DFT results

We ran PBE0-D3(BJ) on gaseous VH4 and found that its V-H distance (centre to ligand) is 1.635 Å, its intrinsic atomic orbital charge on the central V is 1.09 e and its Bader charge on the central V is 1.66 e.